- VWSe2S2 in P-6m2, No. 187: r2SCAN+rVV10 compression modulus 52 GPa
- SrCaPt2Ga2 in P-3m1: DFT-r2SCAN compression modulus 67 GPa
- Sr4Pd5Zn3 in P-6m2, No. 187: DFT-r2SCAN compression modulus 56 GPa
- CuMoO4 (copper molybdate) in P-1, No. 2: DFT-r2SCAN compression modulus 74 GPa; vs measured: bulk modulus 62 GPa (α, third-order Birch-Murnaghan fit, B' = 5.1, high-pressure powder XRD)
- CH3KO4S in P2_1/c, No. 14: r2SCAN+rVV10 compression modulus 22 GPa
- H-lanthanum borate in P2_1/m, No. 11: DFT-r2SCAN compression modulus 111 GPa
- Nb2Mn3Ni in P6_3/mmc, No. 194: DFT-r2SCAN compression modulus 134 GPa
- Ca2YNbO6 in Pc: DFT-r2SCAN compression modulus 127 GPa
- K3RuO3 in Cmcm: DFT-r2SCAN compression modulus 35 GPa
- TbPtAl in Pnma, No. 62: DFT-r2SCAN compression modulus 122 GPa
- LaYBiAs in R3m, No. 160: r2SCAN+rVV10 compression modulus 66 GPa
- MgP6N12H4 in Cmce, No. 64: DFT-r2SCAN compression modulus 113 GPa
- CaPd4InSn2 in R-3m, No. 166: DFT-r2SCAN compression modulus 88 GPa
- MgGa2As2 in R-3m: DFT-r2SCAN compression modulus 66 GPa
- Ti5WC5 in C2/m, No. 12: DFT-r2SCAN compression modulus 249 GPa
- La2CoCuGe4 in Amm2: DFT-r2SCAN compression modulus 91 GPa
- Ag6CuF12 in R-3, No. 148: DFT-r2SCAN compression modulus 70 GPa
- MnGaRhO6 in P42nm: r2SCAN+U compression modulus 230 GPa
- VB3 in Amm2, No. 38: DFT-r2SCAN compression modulus 286 GPa
- Sc5ZrIn4 in P4/mmm, No. 123: DFT-r2SCAN compression modulus 73 GPa
- Hf6PdSn in Pm-3, No. 200: DFT-r2SCAN compression modulus 118 GPa
- Ba2Zn3InGa4 in P-4m2, No. 115: DFT-r2SCAN compression modulus 52 GPa
- Ta4NbCr in P4/mmm: DFT-r2SCAN compression modulus 194 GPa
- Ni4RhCu4 in I4/mmm, No. 139: DFT-r2SCAN compression modulus 189 GPa
- MgHf2S4 in C2/m: DFT-r2SCAN compression modulus 77 GPa
- Sr2CoMoO6 in P2_1/c, No. 14: r2SCAN+U compression modulus 147 GPa
- Cu2Al in I4/mmm, No. 139: DFT-r2SCAN compression modulus 148 GPa
- YbCoGe2 in Cmcm: DFT-r2SCAN compression modulus 100 GPa
- Ti2NbPt3 in Imma, No. 74: DFT-r2SCAN compression modulus 220 GPa
- CaSb4O4(SO4)2(OH)2·2H2O in C2/c, No. 15: r2SCAN+rVV10 compression modulus 47 GPa
- C10H10Cl2HgN6O2 in P-1, No. 2: r2SCAN+rVV10 compression modulus 16 GPa
- Nb3Rh2Pt in P4/mmm: DFT-r2SCAN compression modulus 241 GPa